MnFe2TcO6 (space group Pc)
functional: r²SCAN+U
enthalpy of formation: -1.77 eV atom⁻¹

Sr4Mn3SnO12 (space group Im-3m)
functional: r²SCAN+U
enthalpy of formation: -2.50 eV atom⁻¹